{"compound": "Cs2PtH2", "space_group": "I4/mmm", "method": "GW (G₀W₀@PBEsol)", "calculated band-gap energy [eV]": 2.5}
{"compound": "BiTeBr", "space_group": "P21/m, no. 11", "method": "GW (G₀W₀@PBE)", "calculated band-gap energy [eV]": 1.9, "observed": "BiTeBr (P3m1): band gap = 0.54 eV"}
{"compound": "CdAsP", "space_group": "I212121, no. 24", "method": "hybrid DFT (HSE06)", "calculated band-gap energy [eV]": 1.1}
{"compound": "NiAs-type MgSe", "system": "-1.5% biaxial strain parallel to (0001)", "method": "hybrid DFT (HSE06)", "calculated band-gap energy [eV]": 3.3, "observed": "unstrained MgSe (zinc blende, F-43m): band gap = 4.05 eV (300 K)"}
{"compound": "CsTiO6I", "space_group": "P312, no. 149", "system": "-2% biaxial strain parallel to (0001)", "method": "DFT (r2SCAN)", "calculated band-gap energy [eV]": 2.8}
{"compound": "CdHgTe2", "space_group": "R3m, no. 160", "method": "SCAN", "calculated band-gap energy [eV]": 0.0}
{"compound": "Li3YSb2", "space_group": "P-3m1, no. 164", "method": "DFT (LDA)", "calculated band-gap energy [eV]": 0.0}
{"compound": "YRh3B2", "space_group": "P6/mmm, no. 191", "method": "DFT (r2SCAN)", "calculated band-gap energy [eV]": 0.0}